Calculated properties

Q: What does PET-OMAD-S (machine-learned potential) give for Si2CGe (space group P3m1)?
A: The average volume per atom is 15.0 Å3/atom.

Task: estimate the revTPSS result for Ge4SiSn5 (space group Cm) (uniaxially strained by +3% along [010]).
Answer: average volume per atom 28.8 Å3/atom

Q: What does PET-MAD-S 1.6 (machine-learned potential) give for GeO6SiW (space group P2) (+1% biaxial strain parallel to (001))?
A: The average volume per atom is 15.7 Å3/atom.

Task: estimate the PBE+D3(BJ) result for WSnS4 (tungsten tin sulfide) (space group P-6m2).
Answer: average volume per atom 19.5 Å3/atom

Task: estimate the CHGNet 0.3.0 (machine-learned potential) result for Sr3HfZrO7 (strontium hafnium zirconium oxide) (space group I4mm).
Answer: average volume per atom 15.2 Å3/atom

Q: What does GGA-PBEsol give for CdHgTe2 (space group Cm) (Cm order with 56% unlike pairs)?
A: The average volume per atom is 34.3 Å3/atom.

Q: What does DFT-LDA give for TiTaAl2 intermetallic (space group C2/m) (uniaxially strained by +0.75% along [010])?
A: The average volume per atom is 15.6 Å3/atom.

Task: estimate the TPSS result for Pb2SnCd2Te5 (lead tin cadmium telluride) (space group R3m).
Answer: average volume per atom 31.7 Å3/atom